Simulation summary

HISS predicts that TiCu$_3$(0001) surface [P6$_3$/mmc] (8.3 Å thick) has a vacuum work function of 4.43 eV.
r2SCAN meta-GGA gives Y$_4$InSnC$_2$(11$\bar{2}$0) surface [P$\bar{6}$m2] (8.9 Å thick) a vacuum work function of 2.68 eV.
HSE06 hybrid DFT predicts that the (110) surface of TiPtAu [I4mm] (4.7 Å film) has a vacuum work function of 4.49 eV.
DFT (PBEsol) predicts that a (110) thin film of HfTi$_2$Se (roughly 10 angstroms thick, using the ordered phase's crystallographic axes, outermost titanium atoms replaced by manganese) has a vacuum work function of 4.08 eV.
r2SCAN meta-GGA predicts that TiTaGe(001) surface [I4/mmm] (14.1 Å thick) has a vacuum work function of 3.60 eV.
HSE06 hybrid DFT gives CuZnAs(0001) surface [P$\bar{3}$m1] (14.4 Å thick) a vacuum work function of 5.20 eV.
HSE06 hybrid DFT gives the (100) facet of neptunium diarsenide (NpAs$_2$) [P4/nmm] (3.9 Å thick) a vacuum work function of 4.79 eV.
DFT (PBEsol) gives Ti$_4$BiN$_2$S(11$\bar{2}$0) surface [P$\bar{6}$m2] (8.0 Å thick) a vacuum work function of 3.80 eV.
r2SCAN meta-GGA gives Ca$_4$Sn$_2$N(001) surface [I4$_1$/amd] (21.5 Å thick) a vacuum work function of 3.73 eV.
DFT-LDA predicts that SrMg$_2$InGe(100) surface [I4mm] (9.1 Å thick) has a vacuum work function of 3.58 eV.
DFT (PBEsol) gives the (001) surface of YbAu3 [Pmmn] (15.6 Å film) a vacuum work function of 3.41 eV.
TASK predicts that TiPt$_2$Ga(10$\bar{1}$0) surface [P6$_3$/mmc] (7.3 Å thick) has a vacuum work function of 3.97 eV.
DFT (PBEsol) gives a (001) thin film of TiZnBi (film thickness ca. 14 Å, Miller indices {001} referred to the underlying tetragonal lattice) a vacuum work function of 4.17 eV.
MS1 gives Fe$_3$RhPd$_2$(100) surface [Cmmm] (7.5 Å thick) a vacuum work function of 4.54 eV.
DFT (PBEsol) predicts that Au$_8$Ga$_3$Sn$_2$(100) surface [C2/m] (6.7 Å thick) has a vacuum work function of 4.57 eV.
SG4 gives Y$_3$PtGa$_3$Sn$_2$(10$\bar{1}$0) surface [P$\bar{6}$2m] (18.8 Å thick) a vacuum work function of 3.19 eV.
HSE03 gives CaNi$_2$(10$\bar{1}$0) surface [P6$_3$/mmc] (13.0 Å thick) a vacuum work function of 2.80 eV.
r2SCAN+SOC gives the (11-20) surface of Ca2LaAg2Ge2 [R-3m] (4.6 Å film) a vacuum work function of 3.06 eV.
DFT (PBEsol) predicts that the (010) surface of Ta11W [Cmmm] (6.9 Å film) has a vacuum work function of 4.85 eV.
r2SCAN meta-GGA gives Y$_2$CuO$_4$(110) surface [Cmce] (12.3 Å thick) a vacuum work function of 4.68 eV.
DFT (PBEsol) predicts that a (110) film of NbRh2Al3 (about 8 Å thick (on the ordered crystal's own axes), with Ag for the outermost Al) has a vacuum work function of 4.76 eV.
r2SCAN+D3(BJ)-ATM gives Mg$_2$ScSn$_3$(010) surface [Cmmm] (14.3 Å thick) a vacuum work function of 3.79 eV.
rev-vdW-DF2 gives HfAgGe$_2$(100) surface [P4/nmm] (3.8 Å thick) a vacuum work function of 4.76 eV.
DFT (PBEsol) gives Ta$_{11}$Ru(001) surface [Immm] (13.7 Å thick) a vacuum work function of 4.83 eV.